Computed values

Crystal  Case  Theory  Remark  Result
BH₃ adsorbate on a distorted, bare cubic TaN(100) slab  adsorbed without dissociation, 0.65/nm²  r²SCAN+rVV10  this method missed its lab check; the thin slab distorts; counts from the monomer, though the vapour can be largely dimers; the surface is metastable, as it has a lower form  adsorption energy E_ads (negative = exothermic) -2.82 eV
WO₂ adsorbate on a tetragonal WSi₂(112) slab with Si termination and a pre-existing O adlayer of 12.9 atoms nm⁻²  slab area 1.24 × 10⁻¹⁴ cm² per cell  r²SCAN+rVV10//rev-vdW-DF2  the same calculation in rev-vdW-DF2 missed its lab check on clean surfaces; the surface itself rearranges; the layer rearranges into a higher form than its reference, and a lower one may exist; may include a further rebuilding of the surface  E_ads (negative if bound) -5.25 eV
O3 adsorbed on GaN(10-10), with one OH on each top Ga and one H on each top N  coverage 1.01 per nm², intact  HSE06-D3//r²SCAN+rVV10  not checked against measurements  adsorption energy E_ads (negative = exothermic) -0.27 eV
SiH₃(NiPr₂) adsorbate on a bare m-HfO₂(001) slab  adsorbed without dissociation, 0.95/nm²  rev-vdW-DF2//r²SCAN+rVV10  not checked against measurements; the surface is metastable, as it has a lower form; at best metastable, as a reacted form is lower in r2SCAN+rVV10; a bond of the surface opens  adsorption energy E_ads (negative = exothermic) -1.82 eV
Si(OEt)4 adsorbed on W(110), with half a layer of O in threefold hollows (2×1)  adsorbed without dissociation, 0.88/nm²  r²SCAN+rVV10  not checked against measurements  adsorption energy E_ads (negative = exothermic) -1.56 eV
CO-precovered Mo(110) (9.1 CO per nm²) with adsorbed Mo(CH₂CHCHCH₂)₃  slab area 1.75 × 10⁻¹⁴ cm² per cell  r²SCAN+rVV10//rev-vdW-DF2  the same calculation in rev-vdW-DF2 missed its lab check on clean surfaces; the program warned about an electronic state; includes a transfer of charge that depends on the cell, and is probably overstated  E_ads (negative if bound) -1.25 eV
pyridine adsorbed on bare Si(111), with adatoms and rest atoms (2×2)  adsorbed without dissociation, 0.65/nm²  ωB97M-V//r²SCAN+rVV10  the same calculation in r2SCAN+rVV10 missed its lab check  adsorption energy E_ads (negative = exothermic) -1.66 eV
OH on clean TiC(100)  adsorbed without dissociation, 0.82/nm²  RPBE  the same calculation in r2SCAN+rVV10 missed its lab check; at best metastable, as a reacted form is lower in r2SCAN+rVV10  adsorption energy E_ads (negative = exothermic) -2.39 eV
SiMe3(NMe2) adsorbed on hydroxylated α-Al2O3(0001), with 5.1 terminal OH and 5.1 bridging OH per nm²  adsorbed without dissociation, 0.73/nm²  ωB97M-V//r²SCAN+rVV10  not checked against measurements; a bond of the surface opens  adsorption energy E_ads (negative = exothermic) -0.91 eV
N₂/Rh(100)  -  RPBE//rev-vdW-DF2  the same calculation in rev-vdW-DF2 missed its lab check  E_ads (negative if bound) 0.09 eV; formation energy referenced to gas-phase NH₃ and H₂ 1.70 eV
RuCp2 adsorbed on bare monoclinic WO3(001)  adsorbed without dissociation, 0.92/nm²  RPBE-D3//r²SCAN+rVV10  not checked against measurements; the gap nearly closes, so it's sensitive to the cell and method  adsorption energy E_ads (negative = exothermic) -0.98 eV
CF₄ adsorbed on the clean β-Si₃N₄(0001) surface  adsorbed without dissociation, 0.67/nm²  HSE06-D3//r²SCAN+rVV10  not checked against measurements; the surface is metastable, as it has a lower form; at best metastable, as a reacted form is lower in r2SCAN+rVV10  adsorption energy E_ads (negative = exothermic) -0.27 eV